Simulation summary

Crystal  Space group  Case  Functional  Substitution energy E_sub [eV]
K2Na3Br5  I4/mmm  Sr substituting for K, 1 in 10  DFT-r2SCAN  0.99